Computed values

Compound	Symmetry	Case	Method	Remark	Result
V2CdCl6	C2/m	sheet, 2 layers	r2SCAN+rVV10	not the ground state	mean nearest-neighbour (NN) spacing 2.503 Å; height difference Δz between the highest and lowest atoms 8.667 Å; average spacing between adjacent layers 5.785 Å
Sr₂PdO₄(010)	Pbam, #55	9.8 Å film	HSE	-	mean nearest-neighbour (NN) spacing 2.121 Å; slab thickness between the outermost nuclei 8.553 Å; shortest interatomic distance d_min 2.010 Å
L12 PuPd₃(111)	Pm3̄m, #221	4.7 Å film	GGA-PBEsol	-	mean nearest-neighbour (NN) spacing 2.769 Å; slab thickness between the outermost nuclei 2.531 Å; shortest interatomic distance d_min 2.744 Å
Zr₄Ag(001)	I4/mmm, #139	10.6 Å film	GGA-PBEsol	-	mean nearest-neighbour (NN) spacing 3.016 Å; slab thickness between the outermost nuclei 8.135 Å; shortest interatomic distance d_min 3.003 Å
Au3Cu	I4/mmm	(100) surface, 4.0 Å film	r²SCAN	-	mean nearest-neighbour (NN) spacing 2.691 Å; slab thickness between the outermost nuclei 2.297 Å; shortest interatomic distance d_min 2.658 Å
Cd₃S₂Se(101̄0)	P6₃mc, #186	7.3 Å film	HSE	-	mean nearest-neighbour (NN) spacing 2.504 Å; slab thickness between the outermost nuclei 5.516 Å; shortest interatomic distance d_min 2.425 Å
InSb₃Se₆(010)	P2₁/m, #11	8.2 Å film	GGA-PBEsol	-	mean nearest-neighbour (NN) spacing 2.576 Å; slab thickness between the outermost nuclei 7.787 Å; shortest interatomic distance d_min 2.453 Å
Mg3VRh4	R-3m	(10-10) surface, 5.0 Å film	r²SCAN	-	mean nearest-neighbour (NN) spacing 2.460 Å; slab thickness between the outermost nuclei 4.374 Å; shortest interatomic distance d_min 2.198 Å
SnAt₂	P6₃mc, #186	two-dimensional structure, 1 layer	r2SCAN+rVV10	-	mean nearest-neighbour (NN) spacing 3.263 Å; height difference Δz between the highest and lowest atoms 3.895 Å; lattice constant a 4.535 Å
Mg2Zn3SSe4	R3m	(11-20) surface, 4.0 Å film	r²SCAN	-	mean nearest-neighbour (NN) spacing 2.372 Å; slab thickness between the outermost nuclei 2.663 Å; shortest interatomic distance d_min 2.229 Å
SrAgCu(100)	I4̄m2, #119	8.5 Å film	r²SCAN	-	mean nearest-neighbour (NN) spacing 2.716 Å; slab thickness between the outermost nuclei 6.657 Å; shortest interatomic distance d_min 2.360 Å
LaCoPoO6	P312	(11-20) surface, 5.2 Å film	GGA-PBEsol	-	mean nearest-neighbour (NN) spacing 1.888 Å; slab thickness between the outermost nuclei 4.586 Å; shortest interatomic distance d_min 1.669 Å
RhAuIn₄	-	(101)-oriented film, about 7 Å thick ({111} on the underlying cubic axes), with Tl for the outermost In	GGA-PBEsol	-	mean nearest-neighbour (NN) spacing 2.722 Å; height difference Δz between the highest and lowest atoms 6.109 Å; nearest-neighbour separation between a substitutional atom and the host film 2.774 Å
GdFeC₂(010)	Amm2, #38	13.5 Å film	GGA-PBEsol	doubtful	mean nearest-neighbour (NN) spacing 1.807 Å; slab thickness between the outermost nuclei 12.45 Å; shortest interatomic distance d_min 1.371 Å
EuCoGe₃(100)	I4mm, #107	4.2 Å film	GGA-PBEsol	-	mean nearest-neighbour (NN) spacing 2.484 Å; slab thickness between the outermost nuclei 2.648 Å; shortest interatomic distance d_min 2.325 Å
Nb2Si	I4/mcm	(100) surface, 12.3 Å film	r²SCAN	-	mean nearest-neighbour (NN) spacing 2.601 Å; slab thickness between the outermost nuclei 10.61 Å; shortest interatomic distance d_min 2.557 Å
CoTe₂(110)	C2/m, #12	10.0 Å film	r²SCAN	-	mean nearest-neighbour (NN) spacing 2.463 Å; slab thickness between the outermost nuclei 9.633 Å; shortest interatomic distance d_min 2.374 Å
Mg₄PdBi(001)	C2/c, #15	5.3 Å film	r²SCAN	-	mean nearest-neighbour (NN) spacing 2.679 Å; slab thickness between the outermost nuclei 3.854 Å; shortest interatomic distance d_min 2.599 Å
Hf₃TiBi₂P₂(112̄0)	P3m1, #156	3.8 Å film	r²SCAN	-	mean nearest-neighbour (NN) spacing 2.581 Å; slab thickness between the outermost nuclei 3.531 Å; shortest interatomic distance d_min 2.402 Å
ThCuAsO(100)	P4/nmm, #129	7.9 Å film	r²SCAN	-	mean nearest-neighbour (NN) spacing 2.323 Å; slab thickness between the outermost nuclei 6.215 Å; shortest interatomic distance d_min 2.225 Å
Hf2NiGeSi	-	(010) film, about 8 Å thick (on the ordered crystal's own axes), with V for the outermost Ge	GGA-PBEsol	-	mean nearest-neighbour (NN) spacing 2.383 Å; height difference Δz between the highest and lowest atoms 6.309 Å; nearest-neighbour separation between a substitutional atom and the host film 2.554 Å
LaCrF₆(001)	Fm3̄m, #225	12.6 Å film	HSE	-	mean nearest-neighbour (NN) spacing 1.950 Å; slab thickness between the outermost nuclei 12.17 Å; shortest interatomic distance d_min 1.788 Å
TaMoO4	Cmmm	(100) surface, 3.5 Å film	r²SCAN	-	mean nearest-neighbour (NN) spacing 1.953 Å; slab thickness between the outermost nuclei 2.618 Å; shortest interatomic distance d_min 1.925 Å
Y4ZnC2Bi	P-6m2	(11-20) surface, 7.2 Å film	r²SCAN	-	mean nearest-neighbour (NN) spacing 2.413 Å; slab thickness between the outermost nuclei 6.442 Å; shortest interatomic distance d_min 2.251 Å